r2SCAN+rVV10 predicts that a bismuth atom occupying an antimony lattice site (Bi_Sb) in orthorhombic diantimony triselenide (4c Wyckoff site, 6 Se neighbors, mean distance 2.95 Å) has a Bader charge on Bi for defect charge state q = +2 of 1.18 e and a Bader charge on Bi for defect charge state q = 0 of 1.12 e.